Calculated properties

We ran r2SCAN+rVV10 on monoclinic (P21/c) Hf0.5Zr0.5O2 with Sr on 6.25% of the cation sites and compensating vacancies on 3.12% of the O sites (clamped to the polar phase's (001) plane at +2% biaxial strain, in its own lowest orientation, one quasi-random Hf15Zr15Sr2O62 cell) and found that its effective coordination number of Sr is 5.7, its mean bond length of Sr is 2.404 Å, its effective coordination number of Hf is 6.5, its mean bond length of Hf is 2.118 Å, its effective coordination number of Zr is 6.4 and its mean bond length of Zr is 2.132 Å.